| Formula | Space group | Functional | Magnetic moment [μB per atom] |
|---|---|---|---|
| NiZrF$_{6}$ | R$\bar{3}$ | r2SCAN+U | 0.00 |